Simulation summary

gaseous Mn(hfac), name: (hexafluoroacetylacetonato)manganese
functional: ωB97M-V//ωB97X-D3(BJ)
remark: not checked against measurements
adiabatic ionisation potential (AIP): 6.99 eV

gaseous WO2(OtBu)2, name: bis(tert-butoxo)dioxotungsten
functional: B2GP-PLYP-D3(BJ)//ωB97X-D3(BJ)
remark: not checked against measurements
adiabatic ionisation potential (AIP): 9.68 eV
adiabatic electron affinity EA_ad: 0.53 eV
vertical detachment energy of the anion: 1.57 eV

gaseous Rh(vtms)(CO), name: carbonyl(vinyltrimethylsilane)rhodium
functional: ωB97M-V//ωB97X-D3(BJ)
remark: not checked against measurements
adiabatic ionization potential with rearrangement of the cation: 6.45 eV

gaseous PCl2(NiPr2), name: dichloro(diisopropylamino)phosphine
functional: ωB97M-V//ωB97X-D3(BJ)
remark: not checked against measurements; the ion is at best metastable
adiabatic ionisation potential (AIP): 8.41 eV